At the MACE-MPA-0 (machine-learned potential) level, SnSi4O9 (C2, No. 5) shows a compression modulus of 110 GPa.